According to ωB97M-V//ωB97X-D3(BJ), the gas-phase ion-pair formation e⁻ + IrCp(CO)(SMe2) → Ir(CO)(SMe2)⁺ + Cp⁻ + e⁻ (remark: not checked against measurements; a ground state's spin is unsure) has a thermochemical threshold at 0 K of 9.18 eV.